DFT results

[DFT (PBE)] hexagonal Hf3Pt (space group P6_3/mmc, No. 194), 5 GPa: density of states within about 0.2 eV of the Fermi level = 0.976 states/eV per atom
[DFT-LDA] monoclinic ordered Na0.5Li0.5AsSe2 (space group Cm, No. 8), -1% uniaxial strain parallel to [010] (remark: doubtful): electron effective mass = 0.09 m_e